Simulation summary

Hg3Cs2Te2O10 [C2/m] by DFT-r2SCAN => average volume per atom 19.7 A^3/atom
CrO3 [P4/nmm] by r2SCAN+rVV10 => calculated electronic band gap 0.00 eV [observed: CrO3 (phase not stated): optical gap 2.0 eV (crystalline phase)]
GaSc3O6 [Pna2_1] by DFT-HSE06 => calculated electronic band gap 5.89 eV
CaSi2B2O8 [Pnma] by DFT-r2SCAN => magnetic moment 0.00 μB/atom
NiScAs [R3m], no spin by DFT-r2SCAN => density 6.23 g/cm3, cohesive energy Ec 4.91 eV atom⁻¹, D(EF) 0.035 per eV per atom
GaGe2As [R3m] by r2SCAN+rVV10 => ΔHf -0.18 eV atom⁻¹
RbLiSn2 [Fd-3m] by DFT-PBE => ΔHf -0.27 eV atom⁻¹
Rh2NaH6 [P-6m2] by DFT-r2SCAN => density 3.60 g/cm3, signed distance to the hull of all other phases (positive above) 196 meV/atom, cohesive energy Ec 2.88 eV atom⁻¹, D(EF) 0.32 per eV per atom
FeAg2TeO6 [P1] by DFT-r2SCAN => max. atomic moment 3.19 Bohr magnetons, E(lowest non-FM order) − E(FM) -12.9 meV per magnetic atom
MnNiLu2O6 [P2_1/c] by r2SCAN+U => ΔHf -2.84 eV atom⁻¹
SnMnCl4 [Fdd2] by a study of an altermagnet's splitting in HSE06 (with r2SCAN+U's k-mesh correction) => average altermagnetic spin splitting (HSE06) 0.031 eV
KSiON [Pca21] by DFT-r2SCAN => ΔHf -1.88 eV atom⁻¹
RhEuAs [Pnma] by DFT-r2SCAN => max. atomic moment 6.68 Bohr magnetons, magnetisation μ0M 0.00 T, absolute DOS spin polarization at EF 0.0 %, E(lowest non-FM order) − E(FM) -8 meV per magnetic atom
TmTaRu2 [Fm-3m] by DFT-r2SCAN => density 13.62 g/cm3, signed distance to the hull of all other phases (positive above) 49 meV/atom, D(EF) 0.123 per eV per atom
V2Cu3F12 [P-1] by r2SCAN+U => density 4.34 g/cm3, D(EF) 0.174 per eV per atom
KBO2 [R-3c] by DFT-r2SCAN => electronic contribution to the dielectric constant from r2SCAN 2.32